Simulation summary

[r2SCAN meta-GGA] amorphous Ga-Zn oxide (Ga:Zn = 1:1), Zn atom (bonded to 4 O; 3.61 Å from the defect) at an O vacancy (charge +2; the missing O was bonded to 1 Ga and 2 Zn; nearest metals Zn at 1.9 Å, Ga at 2.4 Å, Zn at 2.4 Å, Ga at 2.7 Å and Zn at 2.8 Å) (remark: such values missed their lab check; a learned potential made the glass): electric quadrupole interaction constant C_Q(⁶⁷Zn) = 15.6 MHz, asymmetry parameter η of the electric field gradient tensor = 0.04
[LAK on r²SCAN geometries] amorphous Ga-Zn-O with Ga:Zn = 1:5, Zn atom (bonded to 4 O; 3.94 Å from the defect) at an O vacancy holding one H (charge +1; as H on metal; the missing O was bonded to 1 Ga and 2 Zn; nearest metals Ga at 1.7 Å, Zn at 1.9 Å, Zn at 2.1 Å, Ga at 3.2 Å and Zn at 3.2 Å) (remark: such values missed their lab check; a learned potential made the glass): electric quadrupole interaction constant C_Q(⁶⁷Zn) = 27.3 MHz
[LAK on r²SCAN geometries] amorphous Ga-Zn oxide (Ga:Zn = 1:2), Zn atom (bonded to 4 O; 3.79 Å from the defect) at an O vacancy holding two H (charge +2; as one H on metal and a hydroxyl; the missing O was bonded to 2 Ga and 1 Zn; nearest metals Ga at 1.9 Å, Ga at 1.9 Å, Ga at 2.9 Å, Zn at 3.0 Å and Zn at 3.3 Å) (remark: such values missed their lab check; a learned potential made the glass; the sign means little, as η is near 1): electric quadrupole interaction constant C_Q(⁶⁷Zn) = -16.3 MHz
[r2SCAN meta-GGA] amorphous In-Zn oxide (In:Zn = 1:5), Zn atom (bonded to 5 O; 3.96 Å from the defect) at an O vacancy (charge +2; the missing O was bonded to 4 Zn; nearest metals Zn at 1.9 Å, Zn at 2.0 Å, Zn at 2.1 Å, Zn at 2.9 Å and Zn at 3.3 Å) (remark: such values missed their lab check; a learned potential made the glass): electric quadrupole interaction constant C_Q(⁶⁷Zn) = 13.9 MHz, asymmetry parameter η of the electric field gradient tensor = 0.22